First-principles data

When MgCo2B2 (space group I4/mmm) is calculated with LDA, the formation energy per atom is -0.40 eV per atom.